We ran ωB97X-D3(BJ) on the gas-phase oxidative addition Ir(hfac)(CO)2 + H2O -> IrH(hfac)(OH)(CO)2 (hfac = hexafluoroacetylacetonate) (hfac: hexafluoroacetylacetonate) and found that its Hirshfeld charge of Ir in the first reactant is 0.10 e, its reacting O-H bond distance in reactant 2 is 0.96 Å, its Mayer bond order of the second reactant's reacting oxygen–hydrogen bond is 1.00 and its Hirshfeld charge on O in the second reactant is -0.33 e.